Simulation summary

Calculations on MoCl5(g) + 5/3 Al(CH3)3(g) = Mo(s) + 5/3 AlCl3(g) + 5/2 C2H6(g) with ωB97M(2) with measured sublimation enthalpies (remark: the same calculation in ωB97M-V missed its lab check) yield a heat of reaction at 298 K (ΔH) of -7.01 eV.

With DD-PBE0 on HSE06 geometries, we obtain for Ge(Al)-Zn(Al) in wurtzite AlN (No. 186) (charge -1, spin 1/2, about C1 symmetry, nucleus: Zn with 4 N at 2.01 to 2.06 Å, part of the defect, 3.24 Å from the atom with the most spin) (remark: this charge is never the stable one) a zinc-67 nuclear quadrupole coupling constant (NQCC) of 4.51 MHz and a Voronoi atomic spin population ρ of 0.000 electrons.